Simulation summary

r2SCAN+rVV10 predicts that CsNaSn2Sb2 (R-3m) has a total magnetic moment per atom of 0.0 μB per atom.

r2SCAN+rVV10, with independent particles predicts that Sc2SiSe (#141) has a film extinction coefficient at 365 nm of 2.05 and a refractive index n of the film at 365 nm of 2.42.

r²SCAN gives Ba2SiSb4 (#122) a total magnetic moment per atom of 0.0 μB per atom.

r²SCAN predicts that olivine-type Mn2SiS4 (Pnma) has a G-modulus of 31 GPa and an E-modulus of 80 GPa.

r²SCAN gives ordered AuCd0.75Zn0.25 (#229) a current spin polarisation (positive for majority spin) of 0.00 %, a smallest principal plasma frequency of 8.75 eV, a maximum directional plasma frequency ωp,max of 8.75 eV, a ρλ product of 9.7 10⁻¹⁶ Ω m², a ρ × λ (best axis) of 9.7 10⁻¹⁶ Ω m² and a ρλ along the worst axis of 9.7 10⁻¹⁶ Ω m².

r2SCAN+rVV10 predicts that Sn4Se3S (Pm) has a B0 of 31 GPa.

r²SCAN gives Be5O5H (#8) a r2SCAN high-frequency relative permittivity of 2.85.

r²SCAN gives NaMgGeTe3 (P-31m) a density of 4.55 g/cm3, a decomposition energy ΔEd (compound minus competing phases) of -17 meV/atom and an E_coh per atom of 2.97 eV per atom.

r2SCAN+rVV10 gives trifluorosulfonium tetrafluoroborate (#160) a B0 of 17 GPa.

r²SCAN predicts that AuTlS (#63) has a V/N of 27 A^3/atom.

r²SCAN predicts that Cu6AgAu6 (I4/mmm) has a total magnetic moment per atom of 0.0 μB per atom.

r²SCAN predicts that a BeLaSi(20-23) slab (#194) has a γ_surf of 1.3 J/m2.